Calculated properties

1. gas-phase dissociation GaMe(OMe)2⁺ (rearranged) → Ga(OMe)2⁺ + CH3: ωB97M-V//ωB97X-D3(BJ) (remark: not checked against measurements) fragmentation energy at 0 K 2.13 eV
2. CO⁺ formation by elimination of neutral Ru(CO)(N₂) from gas-phase Ru(CO)₂(N₂)⁺: ωB97M-V//ωB97X-D3(BJ) (remark: not checked against measurements; unsure, as CCSD(T) disagrees) fragmentation energy at 0 K 8.74 eV
3. gas-phase dissociation HfBr(NMe2)2⁻ → HfBr(NMe2) + NMe2⁻: ωB97M-V//ωB97X-D3(BJ) (remark: not checked against measurements; the spin-orbit correction may lower a closed shell slightly too much) fragmentation energy at 0 K 3.85 eV
4. OsF₄⁺ + O dissociation pathway of isolated OsOF₄⁺: ωB97M-V//ωB97X-D3(BJ) (remark: not checked against measurements; far from the other functionals; a ground state's spin is unsure) fragmentation energy at 0 K 4.70 eV
5. RuF⁺ + F dissociation pathway of isolated RuF₂⁺: ωB97M-V//ωB97X-D3(BJ) (remark: not checked against measurements) fragmentation energy at 0 K 3.06 eV
6. the gas-phase dissociation SnMe3(SiH3)⁺ → SnMe3 + SiH3⁺: ωB97M-V//ωB97X-D3(BJ) (remark: not checked against measurements) fragmentation energy at 0 K 2.50 eV
7. OH⁻ loss from VO(OH)₃⁻ to form VO(OH)₂ in the gas phase: ωB97M-V//ωB97X-D3(BJ) (remark: not checked against measurements; unsure, as CCSD(T) disagrees) fragmentation energy at 0 K 3.83 eV
8. the gas-phase dissociation GeMeCl2⁺ → GeMeCl⁺ + Cl: ωB97M-V//ωB97X-D3(BJ) (remark: not checked against measurements) fragmentation energy at 0 K 3.70 eV
9. gas-phase dissociation SnH2(PH3)⁻ (in loosely held pieces) → SnH(PH3)⁻ (as loosely held pieces) + H: ωB97M-V//ωB97X-D3(BJ) (remark: not checked against measurements; a ground state's spin is unsure) fragmentation energy at 0 K 2.64 eV
10. gas-phase fragmentation of the Ag(OH)⁻ anion to Ag⁻ + OH: ωB97M-V//ωB97X-D3(BJ) (remark: not checked against measurements) fragmentation energy at 0 K 2.38 eV
11. the gas-phase dissociation AlCl(PH3)⁻ → Al(PH3)⁻ + Cl: ωB97M-V//ωB97X-D3(BJ) (remark: not checked against measurements) fragmentation energy at 0 K 4.86 eV
12. dissociation of GaHI₂⁻ into GaI₂⁻ and H in the gas phase: ωB97M-V//ωB97X-D3(BJ) (remark: not checked against measurements) fragmentation energy at 0 K 1.42 eV
13. gas-phase dissociation InMe2(SiH3)⁺ → InMe2⁺ + SiH3: ωB97M-V//ωB97X-D3(BJ) (remark: not checked against measurements) fragmentation energy at 0 K 0.55 eV
14. gas-phase dissociation SiBr(NMe2)2⁺ → Si(NMe2)2⁺ + Br: ωB97M-V//ωB97X-D3(BJ) (remark: not checked against measurements) fragmentation energy at 0 K 3.92 eV
15. dissociation of NbFCl₃⁻ into NbCl₃⁻ and F in the gas phase: ωB97M-V//ωB97X-D3(BJ) (remark: not checked against measurements) fragmentation energy at 0 K 5.79 eV
16. gas-phase dissociation GeMe3(NEt2)⁺ → GeMe2(NEt2) + CH3⁺: ωB97M-V//ωB97X-D3(BJ) (remark: not checked against measurements) fragmentation energy at 0 K 5.95 eV